Computed values

Compound & Space group & Method & Result \\
\hline
SrCuVSe₃ & P2₁/m & r2SCAN & NN Cu–Se separation 2.40 angstrom; NN V–Se separation 2.59 angstrom; NN Sr–Se separation 3.07 angstrom \\
K₂CeAu₂Se₄ & C2/m & r2SCAN+rVV10 & valence-band separation Ev1 − Ev2 0.53 eV \\